DFT results

When Br-covered 4H-SiC(11-20) (bare starting surface, 14.9 Br nm⁻²) (cell area 1.07 nm²) is calculated with r²SCAN+rVV10 (remark: a rebuilt layer, which a real surface needn't reach; from a provisional projection), the initial-state average ICOHP of the back bonds to C left unbroken, for surface Si that gains 1 added Br neighbors is -7.70 eV and the mean ICOHP of the intact Si–C back bonds after modification, for surface Si bonded to 1 added Br is -7.62 eV.